First-principles data

GePtZn₂ (P6₃/mmc) by r2SCAN+SOC => heat of formation -0.26 eV per atom
H₂S₂Sr (P3̄m1) by r²SCAN (remark: doubtful: it includes the strain energy of another functional's geometry) => heat of formation -1.08 eV per atom
In2GaP2As (P3m1) by GGA-PBEsol => heat of formation -0.21 eV per atom
Ti2MoNbRu4 (P4/mmm) by rev-vdW-DF2 => heat of formation -0.32 eV per atom
LaLuS₃ (Pnma) by HSE => heat of formation -2.37 eV per atom
BaSrLa2F10 (C2) by r2SCAN+SOC => heat of formation -4.34 eV per atom
HSnTi₃ (Pm3̄m) by DFT-LDA => heat of formation -0.53 eV per atom
AlPdTi (P6₃/mmc) by MACE-MPA-0 (machine-learned potential) => heat of formation -0.68 eV per atom
Ag₂Au₃In (P6̄m2) by GGA-PBEsol => heat of formation 0.01 eV per atom
NbP₂Zr (R3m) by SCAN => heat of formation -1.19 eV per atom
Pt₂YZn (P4/mmm) by AM05 => heat of formation -0.83 eV per atom
BFSe (P3m1) by rev-vdW-DF2 => heat of formation -1.30 eV per atom
O₆SrTa₂ (P4/mmm) by DFT-LDA => heat of formation -3.34 eV per atom
CsGeHgRbSe₄ (I222) by GGA-PBEsol => heat of formation -0.70 eV per atom
ordered CaZnSe₀.₅S₁.₅ (C2) by r²SCAN => heat of formation -1.51 eV per atom
ordered In₀.₅Ga₀.₂₅Al₀.₂₅Sb (Pm) by HSE => heat of formation -0.23 eV per atom
Cl₆Na₂Ti (P3̄m1) by r²SCAN => heat of formation -1.88 eV per atom
AsPd₅Si (P4/mmm) by RPA@r2SCAN (remark: doubtful: it includes the strain energy of another functional's geometry) => heat of formation -0.40 eV per atom
Ag₂Au₄In (Cm) by optB86b-vdW (remark: doubtful: it includes the strain energy of another functional's geometry) => heat of formation -0.10 eV per atom
CdRh₃ (P6₃/mmc) by PET-MAD-S 1.6 (machine-learned potential) => heat of formation 0.06 eV per atom
LaO₄Y (P1) by vdW-DF-cx (remark: doubtful: it includes the strain energy of another functional's geometry) => heat of formation -3.10 eV per atom
Si₂TaW (P6̄m2) by DFT-LDA => heat of formation -0.23 eV per atom
ordered Ga₀.₅Al₀.₅Te (P6̄m2) by PET-OMAD-S+D3(BJ) (machine-learned potential) => heat of formation -0.24 eV per atom
MgRu₂W (P4/mmm) by r²SCAN => heat of formation -0.13 eV per atom
InS₃Sb (Cmc2₁) by r2SCAN+D3(BJ) => heat of formation -0.56 eV per atom
ordered Cd₀.₂₅Zn₀.₇₅Se₀.₇₅Te₀.₂₅ (P3m1) by HSE => heat of formation -0.73 eV per atom
RbAgTe (P63/mmc) by vdW-DF3-opt1 (remark: doubtful: it includes the strain energy of another functional's geometry) => heat of formation -0.65 eV per atom
Ba2PdGe (R3m) by r2SCAN+rVV10 => heat of formation -0.65 eV per atom
Sn7Si3 (R3m) by PET-OMAD-S (machine-learned potential) => heat of formation 0.10 eV per atom
ordered Na₀.₅Li₁.₅Se (P4̄m2) by r²SCAN => heat of formation -1.37 eV per atom
O₅RuW (Amm2) by r²SCAN => heat of formation -1.69 eV per atom
AuCuSc₁₀ (I4/mmm) by PET-OMat-S (machine-learned potential) => heat of formation -0.13 eV per atom